Calculated properties

clean Si(001)-(2×1) surface, ε_xx = ε_yy = +1.5%, reaction GeH4(g) → GeH3* + H* (dissociative adsorption) at the two atoms of one dimer (bare Si and bare Si), 2.44 nm² supercell by HSE06-D3(BJ)//r²SCAN+rVV10 (remark: not checked against measurements) -> adsorption energy before reaction (negative if bound) -0.59 eV, reaction energy (from the separated reactants to the product) -2.44 eV